DFT results

According to DFT (r2SCAN), Mg<sub>3</sub>Ga (space group Pm-3m) has a lattice constant a of 4.305 Å, a density of 2.968 g/cm³ and a mean distance to the nearest neighbour of 3.044 Å.
According to DFT (r2SCAN), ordered Sn<sub>0.25</sub>Ge<sub>0.75</sub> (space group I-42d) has a lattice constant a of 5.911 Å, a lattice constant c of 11.76 Å, a density of 5.444 g/cm³ and a mean distance to the nearest neighbour of 2.515 Å.